Computed values

formula; case; method; remark; result
adsorbate-free Co (0001) facet; "surface Co atom (bonded to 9 Co, and to N and F of the adsorbate; 0.3 Å above the adsorbate-free surface's top heavy atom) beside reacted NF3 (split into N (on Co) and 3 × F (on Co)), θ = 1.19 nm⁻²"; r2SCAN ΔSCF on r2SCAN+rVV10 geometries; "its lab check passed, but had no case like this; other products may be lower; about the mean of a spin-split line"; "core-level Co 2p3/2 binding-energy shift (relative to the substrate's own line) -0.03 eV; initial-state part of the Co 2p3/2 shift (relative to the substrate's own line) 0.10 eV; final-state (screening) part of the Co 2p3/2 shift (relative to the substrate's own line) -0.13 eV"
Si-terminated bare CoSi2(111) surface (outermost trilayer Si-Co-Si); "surface Co atom (bonded to 7 Si, and to Cl of the adsorbate; 0.5 Å below the adsorbate-free surface's top heavy atom) beside adsorbed atomic Cl, θ = 0.91 nm⁻²"; RPBE ΔSCF on r2SCAN+rVV10 geometries; its lab check passed, but had no case like this; core-level Co 2p3/2 binding-energy shift (relative to the substrate's own line) -0.33 eV